[DFT (r2SCAN)] tetragonal Y3Pd2Au [P4/mmm]: average net Bader charge per Y atom = 1.68 e, average net Bader charge per Pd atom = -1.68 e, average net Bader charge per Au atom = -1.69 e
[DFT (r2SCAN)] hexagonal Co3GeSi2 [P6/mmm]: average net Bader charge per Co atom = -0.39 e, average net Bader charge per Ge atom = 0.30 e, average net Bader charge per Si atom = 0.44 e
[r2SCAN+rVV10] orthorhombic Sr2SnSbSe5 [Cmc2_1]: average net Bader charge per Sr atom = 1.54 e, average net Bader charge per Sn atom = 1.06 e, average net Bader charge per Sb atom = 0.92 e, average net Bader charge per Se atom = -1.01 e
[DFT (r2SCAN)] tetragonal CsTcF8 [P4/nmm]: average net Bader charge per Cs atom = 0.97 e, average net Bader charge per Tc atom = 3.12 e, average net Bader charge per F atom = -0.51 e
[r2SCAN+rVV10] rhombohedral CaMgPBr [R-3m]: average net Bader charge per Ca atom = 1.51 e, average net Bader charge per Mg atom = 1.61 e, average net Bader charge per P atom = -2.34 e, average net Bader charge per Br atom = -0.79 e
[DFT (r2SCAN)] tetragonal Hf2TiTaN [P4/mmm]: average net Bader charge per Hf atom = 1.11 e, average net Bader charge per Ti atom = 1.15 e, average net Bader charge per Ta atom = -1.38 e, average net Bader charge per N atom = -2.00 e
[r2SCAN+rVV10] Rb2NaInP2 [Ibam]: average net Bader charge per Rb atom = 0.74 e, average net Bader charge per Na atom = 0.80 e, average net Bader charge per In atom = 0.77 e, average net Bader charge per P atom = -1.52 e
[DFT (r2SCAN)] tetragonal Mg2TiZn3 [P4/mmm]: average net Bader charge per Mg atom = 1.54 e, average net Bader charge per Ti atom = 1.03 e, average net Bader charge per Zn atom = -1.37 e
[DFT (r2SCAN)] ZrAlSi [Cmcm]: average net Bader charge per Zr atom = 1.34 e, average net Bader charge per Al atom = 1.12 e, average net Bader charge per Si atom = -2.47 e
[r2SCAN+U+rVV10] monoclinic RbTi2Br6 [C2/m]: average net Bader charge per Rb atom = 0.87 e, average net Bader charge per Ti atom = 1.67 e, average net Bader charge per Br atom = -0.70 e
[r2SCAN+rVV10] CsTlThCl6 [P-31c]: average net Bader charge per Cs atom = 0.89 e, average net Bader charge per Tl atom = 0.80 e, average net Bader charge per Th atom = 2.61 e, average net Bader charge per Cl atom = -0.72 e
[DFT (r2SCAN)] orthorhombic MgRhIn2 [Cmcm]: average net Bader charge per Mg atom = 1.54 e, average net Bader charge per Rh atom = -1.62 e, average net Bader charge per In atom = 0.04 e
[DFT (r2SCAN)] Pt2AgSn [Fm-3m]: average net Bader charge per Pt atom = -0.62 e, average net Bader charge per Ag atom = 0.21 e, average net Bader charge per Sn atom = 1.03 e
[DFT (r2SCAN)] tetragonal Mn3Pd5 [P4/mmm]: average net Bader charge per Mn atom = 0.83 e, average net Bader charge per Pd atom = -0.50 e
[DFT (r2SCAN)] hexagonal Ba2Pd6P3 [P-62m]: average net Bader charge per Ba atom = 1.30 e, average net Bader charge per Pd atom = -0.20 e, average net Bader charge per P atom = -0.47 e
[DFT (r2SCAN)] orthorhombic IrAgB [Fdd2]: average net Bader charge per Ir atom = -0.45 e, average net Bader charge per Ag atom = 0.24 e, average net Bader charge per B atom = 0.21 e